Compound	Symmetry	Case	Theory	Result	lab value
intermetallic Ag5Cu3	Pmm2, orthorhombic	Li-for-Cu substitution (Li(Cu)) (site 2 of 2), sublattice concentration 1/12	PBEsol	lattice constant a 2.822 Å; b-axis lattice constant 5.685 Å; lattice parameter c 7.353 Å; average of the 12 shortest interatomic distances from the doping site 2.699 Å; ΔV/V (per-atom volumes) 0.140 %	-
Al3PO7	R3m, rhombohedral	-	r²SCAN	lattice constant a 7.693 Å; lattice parameter c 6.501 Å	-
Cd5Zn3S7Se	P3m1, trigonal	-	r²SCAN	lattice constant a 4.031 Å; lattice parameter c 26.76 Å	-
calcium gallium oxide CaGa4O7	C2/c, monoclinic	Nb-for-Ca substitution (Nb(Ca)), sublattice concentration 1/4	r²SCAN	lattice constant a 12.95 Å; b-axis lattice constant 9.110 Å; lattice parameter c 5.615 Å; average of the 5 shortest interatomic distances from the doping site 2.166 Å; ΔV/V (per-atom volumes) -0.902 %	-
strontium rhodium germanide SrRhGe3	I4mm, tetragonal	-	r²SCAN	lattice constant a 4.459 Å; lattice parameter c 10.12 Å; D_calc 6.737 g/cm³; mean NN distance 2.613 Å; shortest interatomic distance 2.425 Å	-
In2Te	P-3m1	-	r²SCAN	lattice constant a 4.448 Å; lattice parameter c 5.466 Å; D_calc 6.335 g/cm³; mean NN distance 3.132 Å; average bond length from In to its 6 closest atoms 3.157 Å	In2Te (phase not stated): density 6.47 g/cm³
intermetallic Y2CoAl	P4/mmm, tetragonal	Si-for-Al substitution (Si(Al)), sublattice concentration 1/8	PBEsol	lattice constant a 3.390 Å; lattice parameter c 7.089 Å; average of the 14 shortest interatomic distances from the doping site 3.239 Å; ΔV/V (per-atom volumes) -0.681 %	-
SnSi6CGe6	Cm, monoclinic	-	r²SCAN	lattice constant a 16.72 Å; b-axis lattice constant 3.850 Å; lattice parameter c 9.474 Å	-
intermetallic PdNi4In	F-43m, cubic	Cu-for-Ni substitution (Cu(Ni)), with 25% copper	r²SCAN	lattice constant a 6.753 Å; average of the 6 shortest interatomic distances from the doping site 2.388 Å; ΔV/V (per-atom volumes) 1.711 %	-
palladium platinum nickel germanide PdPtNi2Ge2	P4mm, tetragonal	Si-for-Ge substitution (Si(Ge)) (next to 4 Ni, 1 Pd and 4 Pt), sublattice concentration 1/8	r²SCAN	lattice constant a 3.614 Å; lattice parameter c 6.162 Å; average of the 9 shortest interatomic distances from the doping site 2.443 Å; ΔV/V (per-atom volumes) -0.864 %	-
BaCaCdPAs	Cmc21, orthorhombic	-	HSE06	lattice constant a 4.399 Å; b-axis lattice constant 17.46 Å; lattice parameter c 7.211 Å; D_calc 4.746 g/cm³; mean NN distance 2.831 Å; shortest interatomic distance 2.627 Å	-
intermetallic Nb3Au	Pm-3n, cubic	Cr-for-Nb substitution (Cr(Nb)), sublattice concentration 1/24	r²SCAN	lattice constant a 5.208 Å; average of the 14 shortest interatomic distances from the doping site 3.014 Å; ΔV/V (per-atom volumes) -0.494 %	-
Al3AsSb2	I-4m2, tetragonal	-	r²SCAN	lattice constant a 4.254 Å; lattice parameter c 18.01 Å	-
Ca2Pd3GaGe4	P-4m2	-	r²SCAN	lattice constant a 4.170 Å; lattice parameter c 10.85 Å	-
pyrochlore lutetium stannate	-	-	PBEsol	lattice constant a 10.29 Å	a = 10.294 Å (pyrochlore)
intermetallic Y2AgZn3Ga4	P-4m2, tetragonal	-	r²SCAN	lattice constant a 4.125 Å; lattice parameter c 10.77 Å	-
intermetallic SrPt2In2	P21/m, monoclinic	La-for-Sr substitution (La(Sr)), with 12.5% lanthanum	r²SCAN	lattice constant a 4.879 Å; b-axis lattice constant 4.613 Å; lattice parameter c 10.42 Å; mean distance between the dopant and the closest atom 2.957 Å; ΔV/V (per-atom volumes) -0.210 %	-
CsCl-type ruthenium monoaluminide	-	Y-for-Ru substitution (Y(Ru)), sublattice concentration 1/16	r²SCAN	lattice constant a 3.016 Å; average of the 8 shortest interatomic distances from the doping site 2.811 Å; ΔV/V (per-atom volumes) 3.458 %	-
rutile vanadium(IV) oxide	-	P-for-O substitution (P(O)), sublattice concentration 1/16	r²SCAN	lattice constant a 4.850 Å; lattice parameter c 2.863 Å; average of the 3 shortest interatomic distances from the doping site 2.336 Å; ΔV/V (per-atom volumes) 13.80 %	-
stannite-type Cu2HgSiTe4	-	As-for-Te substitution (As(Te)), sublattice concentration 1/16	r²SCAN	lattice constant a 6.104 Å; lattice parameter c 11.84 Å; average of the 4 shortest interatomic distances from the doping site 2.413 Å; ΔV/V (per-atom volumes) -1.581 %	-
α-Zn3P2	P42/nmc	-	r²SCAN	lattice constant a 8.036 Å; lattice parameter c 11.32 Å	a = 8.1, c = 11.45 Å (tetragonal)
Fe6Co4PtNi	P4mm	Ir substituting for Co (site 1 of 4), 25% Ir	r²SCAN	lattice constant a 2.830 Å; lattice parameter c 18.38 Å; average of the 8 shortest interatomic distances from the doping site 2.586 Å; ΔV/V (per-atom volumes) 3.340 %	-
In3GaAs3Sb	Pmm2, orthorhombic	Si-for-As substitution (Si(As)) (next to 2 Ga and 2 In), sublattice concentration 1/12	r²SCAN	lattice constant a 4.292 Å; b-axis lattice constant 8.649 Å; lattice parameter c 6.111 Å; average of the 4 shortest interatomic distances from the doping site 2.505 Å; ΔV/V (per-atom volumes) -0.505 %	-
LiNbO2	P63/mmc	Ni substituting for Li, 1 in 8	r²SCAN	lattice constant a 2.909 Å; lattice parameter c 10.48 Å; average of the 6 shortest interatomic distances from the doping site 2.147 Å; ΔV/V (per-atom volumes) 1.156 %	-